First-principles data

HSE06 run on orthorhombic strontium zinc oxide Sr2Zn3O5 in Amm2, no. 38, carriers: both finished: least vertical distance from the holes' band to the next, near its edge, in HSE06 = 0.01 eV, mean mass of the heavier carrier in HSE06 = 4.386 mₑ